First-principles data

Crystal, Symmetry, Case, Functional, Remark, Formation energy [eV/atom], measured
ordered Mg0.25Zn0.25Cd0.5Te, "P-4m2, No. 115", 1:1 superlattice, PET-MAD-S 1.6 (machine-learned potential), -, -0.71, -
YAgSn, P63mc, -, vdW-DF-cx, doubtful: it includes the strain energy of another functional's geometry, -0.67, -
Cs2MgCdBr6, P-3m1, 1 + 1 superlattice, PBE+D3(BJ), doubtful: it includes the strain energy of another functional's geometry, -1.69, -
A15 Mo3Ge, Pm-3n, -, PET-OMat-S (machine-learned potential), -, -0.16, formation enthalpy = -21 kJ/mol